Calculated properties

compound	symmetry	method	remark	energy relative to the composition-weighted average of Cs2SrSn2Se4 and Cs2SrSn2S4 in their C2/m forms [meV per atom]
Cs2SrSn2Se2S2	C2/m, No. 12	LDA	doubtful: it includes the strain energy of another functional's geometry	3.091